Calculated properties

* surface step CpIr(cod)* → CpIr(cyclo[CH2CH2CHCHCH2CHCHCH])* + H* on the Ir(100) surface, cod: 1,5-cyclooctadiene: r2SCAN+rVV10//rev-vdW-DF2 (remark: this method puts whole depositions too far uphill; an adsorbate's ring lies on the surface, and has nearly left its metal) reaction energy relative to isolated adsorbed species, without coadsorbate interactions -3.82 eV